Calculated properties

1. (101) surface of α-cristobalite SiO2 with a single-silanol density of 4.9 nm⁻², Br atom (bonded to Ga; accepting an H bond from O; one of 3 alike) of intact adsorbed GaBr3, areal coverage of 0.61 per square nanometer: PBEsol ΔSCF on r²SCAN+rVV10 geometries (remark: not checked against measurements) Br 3d5/2 BE shift (reference: Br attached to Ga in GaBr3 vapor) -1.16 eV